According to r2SCAN on r2SCAN+rVV10 geometries, reacted tricarbonyl(1,3-cyclohexadiene)ruthenium (split into C8H8O2Ru (on Mo and O) and CO (on Mo)) on Mo(110)-(2×1) with 0.5 ML of O in threefold hollow sites (coverage 0.89 per nm²) (remark: other products may be lower) has a work function with the adsorbate of 4.71 eV. At the harmonic transition-state theory on rev-vdW-DF2 level, the reaction CH2CH2CH2C* → CHCH2CH2C* + H* on Ru(0001) (remark: this method missed its lab check on barriers) shows a log10 of the forward rate constant in s⁻¹ (200 °C) of 10.5, a log10 of the forward rate constant in s⁻¹ (300 °C) of 11.0, a log10 of the forward rate constant in s⁻¹ (400 °C) of 11.3 and a log10 of the backward rate constant in s⁻¹ (300 °C, per site at unit coverages) of 7.4. At the B2GP-PLYP-D3(BJ)//ωB97X-D3(BJ) level, the gas-phase dissociative ionization e⁻ + AuMe(PF3) → Au(PF3) + CH3⁺ + 2 e⁻ (remark: not checked against measurements) shows a thermochemical threshold energy at 0 K of 13.12 eV. According to r2SCAN+rVV10, Hf adatom on a free-standing 1T-ZrS2 monolayer with a nearest-neighbour S divacancy across the layer, one vacancy in the top and one in the bottom face (remark: this method missed its lab check; includes a lasting relaxation of the sheet; the empty opening is metastable; a lower state that displaces an atom of the sheet isn't counted; a site away from the opening is lower) has a binding energy (at its deepest site, against the free atom, positive if bound) of 5.80 eV, an energy relative to bulk Hf (at its deepest site) of 0.89 eV and an energy relative to an adatom on the pristine sheet (at its deepest site) of -0.28 eV. At the ωB97M-V//r2SCAN+rVV10 level, the reaction O-Mg(C5H5)* + NH3 → O-Mg(NH2)* + CpH (co-reactant's ligand exchange; following O-H* + MgCp2 → O-Mg(C5H5)* + CpH; the grafted Mg is bonded to one O and one OH of the surface) on α-cristobalite SiO2(101) with 4.9 single Si-OH groups per nm² (1.63 nm² cell) (remark: r2SCAN+rVV10 missed its lab check on barriers) shows an activation barrier (from the adsorbed state) of 1.66 eV and a transition-state energy (relative to the separated reactants) of 0.57 eV. At the r2SCAN level, the Al self-interstitial in Al2La [Fd-3m] (in an open site, not as a dumbbell, lowest such form found) shows a relaxation volume (96-site supercell) of 38.7 Å³. According to PBEsol on HSE06 geometries, the Pt interstitial in β-Si3N4 [P63/m] (charge -1, spin 1/2, about C3h symmetry, nucleus: N with 3 Si at 1.74 to 1.77 Å, 2.55 Å from the atom with the most spin, mean of 3 alike) (remark: this charge is never the stable one) has an isotropic ¹⁴N hyperfine coupling a of 10.6 MHz, an axial ¹⁴N hyperfine coupling b (A∥ = a + 2b) of 4.22 MHz, a quadrupole coupling eQVzz/h of ¹⁴N of -1.42 MHz and a net spin on the atom (in its Voronoi cell) of 0.082 electrons. At the HSE06-D3(BJ)//r2SCAN+rVV10 level, the reaction Zr* + 4 F* + 3 SiBr4(g) → Zr vacancy + ZrFBr3(g) + 3 SiFBr3(g) at a top Zr atom (originally bonded to 6 F) on (-111) crystal plane of beta-phase ZrF4, as a surface (1.80 nm² cell) (remark: r2SCAN+rVV10 missed its lab check on which materials etch) shows an overall reaction energy per atom removed of 1.54 eV. At the r2SCAN level, a substitutional F impurity at the O site in WO3 [P21/c] (on the 4e site with 2 W neighbours at a mean 1.91 Å) shows a distance from the F atom to its nearest neighbour, W (charge +1) of 2.04 Å and a displacement of the F atom from the lattice site (charge +1) of 0.06 Å. According to LAK + Boltzmann transport with a constant relaxation time, Zr5Sn3N [P63/mcm] (r2SCAN structure) (remark: the same calculation in r2SCAN missed its lab check on Hall coefficients for a constant mean free path) has an ordinary weak-field Hall coefficient at 295 K (negative if electron-like) (field along a) of 0.571 ×10⁻¹⁰ m³/C, an ordinary weak-field Hall coefficient at 295 K (negative if electron-like) (field along c) of 10.5 ×10⁻¹⁰ m³/C and an ordinary weak-field Hall coefficient at 295 K (negative if electron-like) (averaged over directions) of 3.89 ×10⁻¹⁰ m³/C. At the rev-vdW-DF2//r2SCAN+rVV10 level, the reaction [C5H7O2]* + MoO2Cl2 → Cl* + [C5H7O2]MoO2Cl* at a full inhibitor layer of acetylacetone (enol) (bound by Hacac + OH* → C5H7O2* + H2O; 3.0 per nm²) on hydroxylated m-ZrO2(-111), bridging OH coverage 4.5 nm⁻² (1.33 nm² cell) (remark: not checked against measurements) shows a reaction energy (from the separated reactants to the adsorbed products) of -0.19 eV. At the ωB97M-V//ωB97X-D3(BJ) level, the Ge⁺ + Br⁻ ion-pair channel in gas-phase electron–GeBr collisions (remark: not checked against measurements) shows a thermochemical threshold energy at 0 K of 7.85 eV. At the PBEsol + Landauer transport level, the asymmetric 46.8° grain boundary (1 -12 8)/(14 -3 2) (Σ19) in fcc Cu (remark: the same calculation in r2SCAN missed its lab check) shows a specific resistance of 0.123 fΩ m², a mean electron reflection probability (incident from the (1 -12 8) grain) of 13.7 %, a mean electron reflection probability (incident from the (14 -3 2) grain) of 11.1 % and a Landauer conductance per area of 1.006 ×10¹⁵ S/m². According to LDA on r2SCAN+rVV10 geometries, Ce substituting for Al at the 180° domain wall on (11-20) in wurtzite AlN (the armchair inversion boundary, charge +1, one defect per 107 Å² of wall, wall moving held flat) (remark: not checked against measurements; uncorrected for its images' field, which can attract the wall) has a barrier for the wall to step through the defect (easier direction) of 1.512 eV, a barrier for the wall to step through the defect (harder direction) of 1.513 eV, a highest overall climb for the wall to pass the defect (easier direction) of 2.060 eV and a highest overall climb for the wall to pass the defect (harder direction) of 2.108 eV. At the scalar-relativistic r2SCAN level, a single gas-phase pair of neutral K and Ga atoms (lowest electronic state found, classical scattering by the repulsive part of the potential, Ga striking K at rest, by laboratory energy) (remark: not checked against measurements) shows a nuclear stopping cross section (at 278 eV) of 468 eV Å², a nuclear stopping cross section (at 835 eV) of 798 eV Å², a nuclear stopping cross section (at 2783 eV) of 1340 eV Å² and a nuclear stopping cross section (at 8350 eV) of 1990 eV Å². At the LC-ωPBE-D3(BJ)/SMD//B3LYP-D4 level, Si–O bond cleavage in Si(CH3)3-OSi(OH)3 (silylated oxide or low-k film cluster model) by HF2⁻ in aqueous solution (3 further explicit waters, etchant at 1 mol/L, associative path) (remark: this method missed its lab check; in ωB97M-V/SMD it lies below a neighboring minimum, so is no barrier from that side) shows a Gibbs energy of the first transition state relative to the separated reactants (Si-F forms and 2 H transfers, 25 °C) of 91.8 kJ/mol and a Gibbs energy of the second transition state relative to the separated reactants (Si-O breaks and H transfer, 25 °C) of 80.9 kJ/mol. At the scalar-relativistic ωB97M-V level, an isolated pair of neutral Ge and Ta atoms (lowest electronic state found, head-on collision, by centre-of-mass energy) (remark: not checked against measurements) shows a distance of closest approach (at 300 eV) of 0.888 Å, a distance of closest approach (at 1000 eV) of 0.663 Å and a distance of closest approach (at 3000 eV) of 0.4875 Å. At the RPBE//rev-vdW-DF2 level, Co(CH2CCH2)(CO) adsorbed on Co(0001) (remark: the same calculation in rev-vdW-DF2 missed its lab check) shows a formation energy (against Co(s), CH4(g), H2O(g) and H2(g)) of 6.31 eV. According to ωB97M-V//PBE0-D3(BJ), the gas-phase reaction AuMe3(PMe3) + H2O → AuMe2(OH)(PMe3) + CH4 (remark: not checked against measurements; the barrier from the reactants' complex may be much higher) has an activation enthalpy at 298 K (one step, from separated reactants) of 132.3 kJ/mol, a Gibbs energy of activation at 298 K and 1 bar (one step, from separated reactants) of 175 kJ/mol, a Gibbs energy of activation at 500 K and 1 bar (one step, from separated reactants) of 204 kJ/mol and a Gibbs energy of activation at 700 K and 1 bar (one step, from separated reactants) of 233 kJ/mol. At the ωB97X-D3(BJ) level, gaseous RuI2 (name: ruthenium diiodide) shows a zero-point energy of 0.032 eV. According to HSE06 (partly with r2SCAN force constants) + T-matrix and Boltzmann transport, a substitutional Sb impurity at the In site in bixbyite In2O3 (S6-symmetric In site, charge +2, no free-carrier scattering) (remark: the same calculation in r2SCAN missed its lab check on dopants that give free carriers; the defect's scattering is probably a little low) has a lattice thermal conductivity at 300 K (1e17 defects/cm³) of 12.8 W/(m K), a lattice thermal conductivity at 300 K (1e18 defects/cm³) of 12.7 W/(m K), a lattice thermal conductivity at 300 K (1e19 defects/cm³) of 12.7 W/(m K), a lattice thermal conductivity at 300 K (1e20 defects/cm³) of 12.2 W/(m K) and a lattice thermal conductivity at 300 K (1e21 defects/cm³) of 9.79 W/(m K). At the RPBE level, Zn substituting for Al at the Σ5 (310)[001] symmetric tilt grain boundary in CsCl-type RuAl (1.18 solute atoms per nm²) (remark: not checked against measurements) shows a segregation energy from the same sort of site in bulk RuAl (negative if bound) (most stable site) of -0.70 eV. According to ωB97M-V//ωB97X-D3(BJ), the dissociative attachment process e + SnCl2I → Cl⁻ + SnClI in the gas phase (remark: not checked against measurements) has a thermochemical threshold energy at 0 K of -1.57 eV. According to transition-state theory on r2SCAN+rVV10, the reaction [C4H9O3P]H* + MoCl5 → [C4H9O3P]MoCl4* + HCl at a full inhibitor layer of butylphosphonic acid (bound by BuPO3H2 + OH* → PC4H10O3* + H2O; 5.4 per nm²), less one molecule per cell, on a-Al2O3 with a surface OH coverage of 7.2 per nm² (1.11 nm² cell, gas at 10 Pa) (remark: not checked against measurements; a chelated product may be lower; from a constrained structure, not a true saddle; one patch of a glass that a learned potential made; the reference layer relaxed to a lower form; the slab has a lower form; the true top may be higher; with estimated vibrations) has a log10 of the net rate per site in s⁻¹, ignoring competing reactions (250 °C) of 4.0, a log10 of the net rate per site in s⁻¹, ignoring competing reactions (400 °C) of 3.0 and a log10 of the net rate per site in s⁻¹, ignoring competing reactions (550 °C) of 2.0. According to r2SCAN+rVV10, Si-doped polar orthorhombic HfO2 (Pca2₁) with Si on 6.25% of cation sites ((001) film at +1% biaxial strain, one quasi-random Hf30Si2O64 cell, uniform polarization reversal with the polar and spacer layers swapping roles) (remark: the polar phase is strongly distorted) has a mean travel of the anions relative to the cations of 0.394 Å and an effective charge of an anion over its travel of -1.87 e. According to ωB97M-V/SMD//B3LYP-D4, the third transition state in the aqueous cleavage of the Si-N bond of Si(NH2)2F-NH2 (a cluster model of silicon nitride) by HF with H3O⁺ (3 further explicit waters, etchant at 1 mol/L, its parts already together, associative path; at this point: 3 H transfers) has a Si-N Wiberg bond order (bond to the leaving group) of 0.61, an intrinsic atomic orbital charge on the central Si of 1.85 e and an intrinsic atomic orbital charge on the leaving N of -0.96 e. At the PBE0-D3(BJ)//ωB97X-D3(BJ) level, gaseous Mo(NtBu)F (name: (tert-butylimido)fluoromolybdenum) (remark: not checked against measurements) shows a vertical ionization energy of 7.85 eV, an adiabatic ionization energy of 7.48 eV, a vertical electron affinity of 0.80 eV, an adiabatic electron affinity of 0.87 eV and an anion vertical detachment energy of 0.88 eV. At the rev-vdW-DF2 level, the reaction SiI* → I* + Si* on Ni/Si-terminated NiSi(010) (axes b < a < c) (remark: this method missed its lab check; the saddle is mainly another motion than the bond's breaking) shows an activation barrier from the adsorbed reactant of 0.30 eV. According to a mean-field microkinetic model on rev-vdW-DF2 (worse than guessing on published processes), thermal ALD of Ir on Ir(111) from Ir(EtCp)(cod), then O2 (doses: 10 Pa for 2 s then 100 Pa for 10 s, with 5 s purges, cod: 1,5-cyclooctadiene) (remark: this model missed its lab check; the model has no sink for the precursor's carbon, so any that stays limits growth; no sign that the precursor is stable; rests on which adsorbates are assumed to crowd each other; the precursor may go on decomposing, so the real window may end far lower; the film may be impure; near this end, the outcome rests on a by-product's vapour pressure, which is very unsure; near this end, etching may be this functional's error) has a highest temperature of the ALD window (scanned from 50 to 400 °C) of 350 °C. According to ωB97X-D3(BJ), the product complex of the gas-phase oxygen transfer MoO2I2 + CO → MoOI2 + CO2 (singlet) (remark: spin-contaminated) has an entropy at 298 K and 1 bar relative to the separated reactants of -115.1 J/(mol K), a O-O distance (additional bond between the two reactants) of 2.32 Å, a O-O Mayer bond order (additional bond between the two reactants) of 0.21, a total Hirshfeld charge on the first reactant's atoms of -0.28 e and a magnitude of the net spin population on the first reactant's atoms of 0.00. According to r2SCAN ΔSCF, a Ga atom (neighbours O at 1.91, 1.91, 1.92 and 1.93 Å; H at 1.68 Å; nearest metal Ga at 3.21 Å; 1.68 Å from the defect) at interstitial H (charge -1; as H on metal; nearest metals Ga at 1.7 Å, In at 1.7 Å, Ga at 2.6 Å, In at 2.9 Å and In at 3.4 Å) in indium gallium oxide (amorphous, 3 In per 1 Ga) (remark: not checked against measurements; a learned potential made the glass; usually not the lowest form at this charge; includes a lasting rearrangement of the glass; without the cell's charged background, about 0.2 eV higher per unit of positive charge) has a core-level Ga 2p binding-energy shift (relative to its element's mean in the defect-free film) of -0.25 eV. According to HSE06, a Si dangling bond (backed by three N) near the interface of Si3N4 on the polar faces of GaN (1.0 Å into the amorphous Si3N4 from interface 2, the N face, (000-1), of GaN against Si3N4, total charge 0, reaction: Si-H + HF → Si-F + H2) (remark: one path at one site in one model; not checked against measurements) has a forward barrier of 2.04 eV, a reverse barrier of 1.80 eV and a reaction energy (final less initial state) of 0.24 eV.